Calculated properties

crystal	symmetry	case	theory	remark	formation energy [eV]
Cd₂SnGeP₄	I4̄, tetragonal	neutral tin vacancy, at the Sn-rich extreme	r2SCAN meta-GGA	ends as P on Sn's site beside a vacancy of P	2.04